{"formula": "α-cristobalite SiO₂(101) surface with a single-silanol density of 4.9 nm⁻²", "case": "reaction O-Hf(NEtMe)3* + NH2 → O-Hf(NEtMe)2(NMeCHMe)* + NH3 (hydrogen abstraction by a radical; following O-H* + Hf(NEtMe)4 → O-Hf(NEtMe)3* + HNEtMe; the grafted Hf is bonded to one O and one OH of the surface), 1.63 nm² simulation cell", "xc": "r²SCAN+rVV10", "remark": "not checked against measurements; no saddle was found", "activation barrier (from the start of the path) [eV]": 0.00, "overall barrier (largest rise from any state to a later one, desorption included) [eV]": 0.14}